First-principles data

1. amorphous In-Zn oxide (In:Zn = 1:2), O atom (bonded to 3 In and 1 Zn; 3.05 Å from the defect) at an O vacancy holding two H (charge 0; as two H on metals; the missing O was bonded to 2 In and 2 Zn; nearest metals In at 2.1 Å, Zn at 2.2 Å, Zn at 2.4 Å, In at 2.8 Å and Zn at 3.0 Å): HSE06 on r²SCAN geometries (remark: such values missed their lab check; a learned potential made the glass; includes a lasting rearrangement of the glass) quadrupole coupling C_Q of ¹⁷O -2.87 MHz
2. amorphous multicomponent oxide with In, Ga and Zn cations in a mole ratio of 3:2:1, O atom (of a hydroxyl; neighbours Zn at 2.03 Å (which has 3 O), In at 2.23 Å (6 O); H at 0.985 Å; 0.98 Å from the defect) at interstitial H (charge +1; as a hydroxyl; nearest metals Zn at 2.4 Å, In at 2.6 Å, Zn at 2.8 Å, Ga at 3.2 Å and Ga at 3.4 Å), 1 eV broadening, energy scale calibrated to ZnO's measured peak: r²SCAN with half a core hole (remark: not checked against measurements; a learned potential made the glass) peak cross-section of the O K-edge absorption (1st of 3 peaks) 0.77 Mb, peak cross-section of the O K-edge absorption (2nd of 3 peaks) 1.29 Mb, peak cross-section of the O K-edge absorption (3rd of 3 peaks) 0.51 Mb
3. bare InP(110), band of the antisymmetric Si-C stretch of CH3 bonded to Si (mixed with the rock of CH3 bonded to Si; one mode per cell) at the reacting site after the step SiMe3(NMe2) → SiMe3* + NMe2*, 1.5 nm² cell: r²SCAN+rVV10 (remark: the product may have lower forms) harmonic wavenumber 689 cm-1, harmonic wavenumber with D in place of H 549 cm-1
4. HCOOH* → HCO* + OH* on CH₂CHCH₂-precovered Rh(111) (3.0 CH₂CHCH₂/nm²), 1.01 nm² cell: rev-vdW-DF2 (remark: this method missed its lab check on clean surfaces' barriers) activation barrier from the adsorbed reactant 0.33 eV
5. MgO (magnesium monoxide) (No. 225), substitutional Pt on the Mg site, charge -2, atom: Pt with 4 O at 2.03 to 2.56 Å and 5 Mg at 2.34 to 2.60 Å, part of the defect: PBEsol ΔSCF on r²SCAN geometries (remark: such values missed their lab check, which had only other elements) core-level Pt 4f binding-energy shift (relative to Pt on Mg's site at charge +2) -6.89 eV
6. CoCp2 adsorbed on Si(111), with one CH3 on each top Si atom, coverage 0.87 per nm², intact: r²SCAN+rVV10 net Bader charge on the adsorbate -0.01 e, vacuum level shift on adsorption -0.04 eV, magnitude of the adsorbate's Hirshfeld spin moment 0.99 μB
7. IM3 in the aqueous-phase reaction of HF₂⁻ with the V-O bond of VO(OH)₂-OVO(OH)₂ (V₂O₅ cluster model), 3 further explicit waters, etchant at 1 mol/L, a path on which the metal first binds the new group; at this point: with the bond whole and a new group other than water on the metal: ωB97M-V/SMD//B3LYP-D4 V-O Wiberg bond order (bond to the leaving group) 0.22, intrinsic atomic orbital charge on the central V 1.51 e, intrinsic atomic orbital charge on the leaving O -0.76 e
8. bare Mo(110), O atom (bonded to C) of intact adsorbed Co(CO)3(NO), coverage 0.89 per nm²: r²SCAN on r²SCAN+rVV10 geometries (remark: a charge-transfer final state, so the main line may lie higher) Bader charge of O (with the core hole, counting its charge) -0.72 e, adsorbate's gain of Bader electrons with the core hole (which overstates the charge transfer) 0.86